two-atom system of uncharged Mn and As in free space, lowest-energy state found, with respect to the isolated atoms
functional: scalar-relativistic MP2
remark: not checked against measurements
interaction energy (2 Å apart): 0.716 eV
interaction energy (2.2 Å apart): -0.104 eV

an isolated pair of neutral F and Ni atoms, lowest electronic state found, relative to the separate atoms
functional: scalar-relativistic ωB97M-V
remark: not checked against measurements
interaction energy (1.5 Å apart): -3.328 eV

two-atom system of uncharged Si and Re in free space, lowest-energy state found, with respect to the isolated atoms
functional: scalar-relativistic PBE0
remark: not checked against measurements; lacks spin-orbit coupling, which matters here
interaction energy (0.9 Å apart): 186.1 eV
interaction energy (1 Å apart): 116.7 eV
interaction energy (1.1 Å apart): 73.75 eV
interaction energy (1.2 Å apart): 47.19 eV
interaction energy (1.3 Å apart): 29.96 eV
interaction energy (1.4 Å apart): 18.19 eV

two-atom system of uncharged Kr and Ag in free space, lowest-energy state found, with respect to the isolated atoms
functional: scalar-relativistic LDA
remark: not checked against measurements
interaction energy (0.3 Å apart): 10161.8 eV
interaction energy (0.35 Å apart): 6873.7 eV
interaction energy (0.4 Å apart): 4880.0 eV
interaction energy (0.45 Å apart): 3438.7 eV
interaction energy (0.5 Å apart): 2468.0 eV
interaction energy (0.6 Å apart): 1381.5 eV

two-atom system of uncharged Fe and Nb in free space, lowest-energy state found, with respect to the isolated atoms
functional: scalar-relativistic Hartree-Fock
remark: not checked against measurements
interaction energy (0.6 Å apart): 970.3 eV
interaction energy (0.7 Å apart): 531.7 eV
interaction energy (0.8 Å apart): 294.2 eV
interaction energy (0.9 Å apart): 169.4 eV
interaction energy (1 Å apart): 101.3 eV
interaction energy (1.1 Å apart): 62.42 eV

isolated neutral Ti–Ti atom pair, lowest-energy state found, with respect to the isolated atoms
functional: scalar-relativistic CCSD(T)
remark: not checked against measurements
interaction energy (0.25 Å apart): 5776.7 eV
interaction energy (0.3 Å apart): 3769.0 eV
interaction energy (0.35 Å apart): 2534.4 eV
interaction energy (0.4 Å apart): 1761.8 eV
interaction energy (0.45 Å apart): 1269.6 eV
interaction energy (0.5 Å apart): 944.8 eV

two-atom system of uncharged Co and Ru in free space, lowest-energy state found, with respect to the isolated atoms
functional: scalar-relativistic Hartree-Fock
remark: not checked against measurements
interaction energy (1.3 Å apart): 29.71 eV
interaction energy (1.4 Å apart): 21.10 eV
interaction energy (1.5 Å apart): 15.21 eV
interaction energy (1.6 Å apart): 10.49 eV
interaction energy (1.8 Å apart): 5.066 eV
interaction energy (2 Å apart): 2.185 eV

two-atom system of uncharged P and Sr in free space, lowest-energy state found, with respect to the isolated atoms
functional: scalar-relativistic ωB97M-V
remark: not checked against measurements
interaction energy (1.1 Å apart): 80.09 eV
interaction energy (1.2 Å apart): 52.76 eV
interaction energy (1.3 Å apart): 34.82 eV
interaction energy (1.4 Å apart): 23.15 eV
interaction energy (1.5 Å apart): 15.57 eV
interaction energy (1.6 Å apart): 10.53 eV

two-atom system of uncharged Ag and Cd in free space, lowest-energy state found, with respect to the isolated atoms
functional: scalar-relativistic Hartree-Fock
remark: not checked against measurements
interaction energy (2.4 Å apart): 0.591 eV
interaction energy (2.6 Å apart): 0.176 eV

two-atom system of uncharged Pd and Hg in free space, lowest-energy state found, with respect to the isolated atoms
functional: scalar-relativistic r2SCAN
remark: not checked against measurements
interaction energy (1.5 Å apart): 34.59 eV
interaction energy (1.6 Å apart): 21.99 eV
interaction energy (1.8 Å apart): 8.122 eV
interaction energy (2 Å apart): 2.235 eV
interaction energy (2.2 Å apart): -0.071 eV
interaction energy (2.4 Å apart): -0.822 eV

two-atom system of uncharged Cs and Au in free space, lowest-energy state found, with respect to the isolated atoms
functional: scalar-relativistic LDA
remark: not checked against measurements
interaction energy (0.9 Å apart): 559.0 eV
interaction energy (1 Å apart): 350.7 eV
interaction energy (1.1 Å apart): 221.6 eV
interaction energy (1.2 Å apart): 141.3 eV
interaction energy (1.3 Å apart): 90.85 eV
interaction energy (1.4 Å apart): 58.63 eV

an isolated pair of neutral Ti and Xe atoms, lowest electronic state found, relative to the separate atoms
functional: scalar-relativistic CCSD(T)
remark: not checked against measurements
interaction energy (0.4 Å apart): 3650.0 eV
interaction energy (0.45 Å apart): 2663.0 eV
interaction energy (0.5 Å apart): 1969.2 eV
interaction energy (0.6 Å apart): 1091.9 eV
interaction energy (0.7 Å apart): 649.6 eV
interaction energy (0.8 Å apart): 415.7 eV

two-atom system of uncharged O and Zn in free space, lowest-energy state found, with respect to the isolated atoms
functional: scalar-relativistic CCSD(T)
remark: not checked against measurements
interaction energy (0.9 Å apart): 51.14 eV
interaction energy (1 Å apart): 29.76 eV
interaction energy (1.1 Å apart): 16.44 eV
interaction energy (1.2 Å apart): 8.308 eV
interaction energy (1.3 Å apart): 3.497 eV
interaction energy (1.4 Å apart): 0.777 eV

two-atom system of uncharged Cd and Hf in free space, lowest-energy state found, with respect to the isolated atoms
functional: scalar-relativistic r2SCAN
remark: not checked against measurements
interaction energy (0.4 Å apart): 7750.4 eV
interaction energy (0.45 Å apart): 5349.4 eV
interaction energy (0.5 Å apart): 3771.0 eV
interaction energy (0.6 Å apart): 2026.2 eV
interaction energy (0.7 Å apart): 1157.1 eV
interaction energy (0.8 Å apart): 675.9 eV

two-atom system of uncharged Li and Ar in free space, lowest-energy state found, with respect to the isolated atoms
functional: scalar-relativistic Hartree-Fock
remark: not checked against measurements
interaction energy (1.2 Å apart): 12.65 eV
interaction energy (1.3 Å apart): 8.554 eV
interaction energy (1.4 Å apart): 5.768 eV
interaction energy (1.5 Å apart): 3.894 eV
interaction energy (1.6 Å apart): 2.644 eV
interaction energy (1.8 Å apart): 1.271 eV

two-atom system of uncharged Ne and Co in free space, lowest-energy state found, with respect to the isolated atoms
functional: scalar-relativistic r2SCAN
remark: not checked against measurements
interaction energy (0.45 Å apart): 730.3 eV
interaction energy (0.5 Å apart): 523.7 eV
interaction energy (0.6 Å apart): 289.7 eV

two-atom system of uncharged Ti and Nb in free space, lowest-energy state found, with respect to the isolated atoms
functional: scalar-relativistic MP2
remark: not checked against measurements
interaction energy (0.9 Å apart): 176.5 eV
interaction energy (1 Å apart): 105.9 eV
interaction energy (1.1 Å apart): 62.65 eV
interaction energy (1.2 Å apart): 35.66 eV

an isolated pair of neutral Li and Te atoms, lowest electronic state found, relative to the separate atoms
functional: scalar-relativistic PBE0
remark: not checked against measurements
interaction energy (0.1 Å apart): 10378.1 eV
interaction energy (0.125 Å apart): 7169.8 eV
interaction energy (0.15 Å apart): 5239.8 eV
interaction energy (0.2 Å apart): 3120.0 eV
interaction energy (0.25 Å apart): 1991.0 eV
interaction energy (0.3 Å apart): 1320.8 eV

two-atom system of uncharged Na and Sc in free space, lowest-energy state found, with respect to the isolated atoms
functional: scalar-relativistic MP2
remark: not checked against measurements
interaction energy (2.6 Å apart): 0.722 eV
interaction energy (2.8 Å apart): 0.378 eV

two-atom system of uncharged W and Ir in free space, lowest-energy state found, with respect to the isolated atoms
functional: scalar-relativistic r2SCAN
remark: not checked against measurements; lacks spin-orbit coupling, which matters here
interaction energy (1.8 Å apart): -1.598 eV
interaction energy (2 Å apart): -4.345 eV

two-atom system of uncharged Rb and Nb in free space, lowest-energy state found, with respect to the isolated atoms
functional: scalar-relativistic PBE0
remark: not checked against measurements
interaction energy (0.3 Å apart): 9460.2 eV
interaction energy (0.35 Å apart): 6309.9 eV
interaction energy (0.4 Å apart): 4428.1 eV
interaction energy (0.45 Å apart): 3229.1 eV
interaction energy (0.5 Å apart): 2310.0 eV
interaction energy (0.6 Å apart): 1254.8 eV

two-atom system of uncharged Sr and Tl in free space, lowest-energy state found, with respect to the isolated atoms
functional: scalar-relativistic r2SCAN
remark: not checked against measurements; lacks spin-orbit coupling, which matters here
interaction energy (3 Å apart): -0.511 eV

two-atom system of uncharged Al and K in free space, lowest-energy state found, with respect to the isolated atoms
functional: scalar-relativistic MP2
remark: not checked against measurements
interaction energy (0.9 Å apart): 114.1 eV
interaction energy (1 Å apart): 80.27 eV
interaction energy (1.1 Å apart): 54.91 eV
interaction energy (1.2 Å apart): 37.41 eV
interaction energy (1.3 Å apart): 25.71 eV
interaction energy (1.4 Å apart): 17.97 eV

two-atom system of uncharged Ti and Zr in free space, lowest-energy state found, with respect to the isolated atoms
functional: scalar-relativistic CCSD(T)
remark: not checked against measurements
interaction energy (1.4 Å apart): 15.69 eV
interaction energy (1.5 Å apart): 8.342 eV
interaction energy (1.8 Å apart): -0.414 eV

two-atom system of uncharged He and Sn in free space, lowest-energy state found, with respect to the isolated atoms
functional: scalar-relativistic MP2
remark: not checked against measurements
interaction energy (0.8 Å apart): 55.66 eV
interaction energy (0.9 Å apart): 35.57 eV
interaction energy (1 Å apart): 22.79 eV
interaction energy (1.1 Å apart): 14.71 eV
interaction energy (1.2 Å apart): 9.595 eV
interaction energy (1.3 Å apart): 6.343 eV

two-atom system of uncharged Rb and Pb in free space, lowest-energy state found, with respect to the isolated atoms
functional: scalar-relativistic r2SCAN
remark: not checked against measurements
interaction energy (0.35 Å apart): 10322.7 eV
interaction energy (0.4 Å apart): 7130.4 eV
interaction energy (0.45 Å apart): 5016.5 eV
interaction energy (0.5 Å apart): 3580.6 eV
interaction energy (0.6 Å apart): 1959.4 eV
interaction energy (0.7 Å apart): 1156.2 eV

two-atom system of uncharged Ne and Re in free space, lowest-energy state found, with respect to the isolated atoms
functional: scalar-relativistic r2SCAN
remark: not checked against measurements; lacks spin-orbit coupling, which matters here
interaction energy (1.5 Å apart): 9.524 eV
interaction energy (1.6 Å apart): 6.708 eV
interaction energy (1.8 Å apart): 3.182 eV
interaction energy (2 Å apart): 1.583 eV
interaction energy (2.2 Å apart): 0.840 eV
interaction energy (2.4 Å apart): 0.465 eV

two-atom system of uncharged V and Ga in free space, lowest-energy state found, with respect to the isolated atoms
functional: scalar-relativistic r2SCAN
remark: not checked against measurements; r2SCAN's free V atom has a configuration that isn't the lowest in CCSD(T)
interaction energy (1.5 Å apart): 10.39 eV
interaction energy (1.6 Å apart): 6.615 eV
interaction energy (1.8 Å apart): 1.772 eV
interaction energy (2 Å apart): -0.492 eV
interaction energy (2.2 Å apart): -1.437 eV

two-atom system of uncharged Ti and Ge in free space, lowest-energy state found, with respect to the isolated atoms
functional: scalar-relativistic r2SCAN
remark: not checked against measurements; r2SCAN's free Ti atom has a configuration that isn't the lowest in CCSD(T)
interaction energy (0.9 Å apart): 158.5 eV
interaction energy (1 Å apart): 101.1 eV
interaction energy (1.1 Å apart): 64.43 eV
interaction energy (1.2 Å apart): 41.01 eV
interaction energy (1.3 Å apart): 25.85 eV
interaction energy (1.4 Å apart): 16.22 eV

two-atom system of uncharged Ag and Au in free space, lowest-energy state found, with respect to the isolated atoms
functional: scalar-relativistic Hartree-Fock
remark: not checked against measurements
interaction energy (0.9 Å apart): 467.7 eV
interaction energy (1 Å apart): 297.9 eV
interaction energy (1.1 Å apart): 193.4 eV
interaction energy (1.2 Å apart): 127.1 eV
interaction energy (1.3 Å apart): 84.35 eV
interaction energy (1.4 Å apart): 56.45 eV

two-atom system of uncharged Se and Pd in free space, lowest-energy state found, with respect to the isolated atoms
functional: scalar-relativistic Hartree-Fock
remark: not checked against measurements; the basis may hold a barely bound electron too tightly
interaction energy (0.35 Å apart): 6439.6 eV

two-atom system of uncharged Si and Au in free space, lowest-energy state found, with respect to the isolated atoms
functional: scalar-relativistic PBE0
remark: not checked against measurements
interaction energy (2 Å apart): -2.472 eV